DFT results

Cd2 Sb4 Si1 Sn1 in I-4
functional: r²SCAN
remark: without LO-TO splitting
highest phonon wavenumber at q = 0 (without LO–TO splitting): 322 cm^-1